When an O atom (bonded to 1 In and 2 Zn; 2.95 Å from the defect) at an O vacancy (charge +2; the missing O was bonded to 1 Ga and 2 Zn; nearest metals Ga at 2.5 Å, Zn at 2.8 Å, Zn at 2.9 Å, In at 3.0 Å and Ga at 3.7 Å) in amorphous InGaZnO4 of low density (4.75 g/cm³) is calculated with HSE06 on r²SCAN geometries (remark: such values missed their lab check; a learned potential made the glass), the ¹⁷O quadrupolar coupling constant C_Q is 5.80 MHz.
When an O atom (bonded to 3 In and 1 Zn at 1.99 to 2.28 Å) in indium zinc oxide (amorphous, 5 In per 1 Zn) (defect-free quenched configuration #2) is calculated with HSE06 on r²SCAN geometries (remark: such values missed their lab check; a learned potential made the glass), the ¹⁷O quadrupolar coupling constant C_Q is -2.46 MHz.
We ran HSE06 on r²SCAN geometries on an O atom (bonded to 3 In and 1 Ga; 3.91 Å from the defect) at interstitial H (charge -1; as H on metal; nearest metals In at 1.8 Å, In at 2.2 Å, In at 2.5 Å, In at 3.0 Å and In at 3.2 Å) in indium gallium oxide (amorphous, 2 In per 1 Ga) (remark: such values missed their lab check; a learned potential made the glass; usually not the lowest form at this charge; includes a lasting rearrangement of the glass) and found that its ¹⁷O quadrupolar coupling constant C_Q is 3.23 MHz.
We ran r²SCAN with semicore states on an O atom (bonded to 4 In at 2.14 to 2.35 Å) in In2O3 (amorphous) (defect-free quenched configuration #1) (remark: such values missed their lab check; a learned potential made the glass) and found that its ¹⁷O quadrupolar coupling constant C_Q is -2.16 MHz.